When the (112) surface of NaAu2Al2 (P4/nmm) (slab: large) is calculated with RPBE, the O adsorption energy (RPBE) is -2.009 eV. When Ca₁₆Bi₃₁SbO₆₄ (Cm) is calculated with HSE, the theoretical band-gap energy is 2.74 eV. We ran HSE on CuZn₃InS₅ (C222₁) and found that its theoretical band-gap energy is 2.02 eV. We ran r²SCAN+rVV10 on Hf₂ZrN₄ (Cmcm) and found that its density is 10.05 g/cm^3, its signed distance to the hull of all other phases (positive above) is -9 meV/atom and its cohesive energy Ec is 7.44 eV per atom.